{"formula": "low-density non-crystalline InGaZnO₄ (mass density 5.53 g/cm³)", "case": "O atom (bonded to 2 In and 1 Ga; 3.26 Å from the defect) at an O vacancy (charge +2; the missing O was bonded to 2 In, 1 Ga and 1 Zn; nearest metals Ga at 2.0 Å, Zn at 2.0 Å, In at 2.2 Å, In at 2.7 Å and In at 2.8 Å)", "xc": "r2SCAN meta-GGA", "remark": "not checked against measurements; a learned potential made the glass; without the cell's charged background, about 0.2 eV higher per unit of positive charge; with the core hole its sign may differ", "ΔE_B(O 1s, initial state) with respect to the pristine-film O average [eV]": 0.32, "initial-state O 1s core-level binding energy shift relative to the same atom in the defect-free structure [eV]": 0.15}